* ordered Sn0.5625Si0.4375 (P3m1): OFR2 (remark: doubtful: it includes the strain energy of another functional's geometry) enthalpy of formation 0.18 eV/atom